transition-state theory on r²SCAN+rVV10 (no better than guessing on published processes) gives the initial uptake of Mo(CO)6 after the inhibitor pyrrole (100 Pa; a full layer wherever it stays) on bare Mo(110) versus amorphous Si₃N₄ with 4.3 NH₂ and 4.3 NH per nm² (precursor at 10 Pa) (remark: this method missed its lab check on sticking probabilities; first steps on ideal surfaces, not a film's selectivity; one patch of a glass that a learned potential made; the slab has a lower form; this approach missed its lab check on selectivity; uptake on Mo(110) may be too low; uptake on Si3N4 is rough) a log10 of the uptake rate ratio of Mo(110) to Si₃N₄ at 150 °C of -0.1, a log10 of the uptake rate ratio of Mo(110) to Si₃N₄ at 250 °C of -0.7 and a log10 of the uptake rate ratio of Mo(110) to Si₃N₄ at 350 °C of -1.1.
transition-state theory on rev-vdW-DF2//r²SCAN+rVV10 predicts that tetrakis(ethylmethylamido)hafnium adsorbed on a full inhibitor layer of trimethoxy(propyl)silane (bound by Si(nPr)(OMe)3 → SiC5H13O2* + CH2O* + ½ H2; 2.0 per nm²) on bare W(110) (1.48 nm² cell) (remark: not checked against measurements; with estimated vibrations) has a 150 °C rate constant for desorption as the intact molecule, as log10(k/s⁻¹) of 11.5.